Simulation summary

formula; symmetry; case; method; remark; result
Ba₂Mg₆Ge₃; P31m; Ga-for-Ge substitution (Ga_Ge), 1 in 9; r2SCAN+SOC; doubtful: it includes the strain energy of another functional's geometry; ΔE_sub 0.63 eV
Sr₂CuO₃ (distrontium cuprate); Immm; P-for-O substitution (P_O) (next to 2 Cu), 1 in 15; hybrid DFT (HSE06); doubtful: the cells may be in different spin or electronic states, so their differences needn't come from the stated change; ΔE_sub 4.96 eV
AlNbO₄ (aluminum niobate); C2/c; (0 1 0) surface, 10.1 Å film; DFT-PBEsol; -; electron affinity (EA) 4.13 eV
MgZn₂S₃; Cmc2₁; -; DFT-PBEsol; -; formation energy per atom -1.01 eV atom⁻¹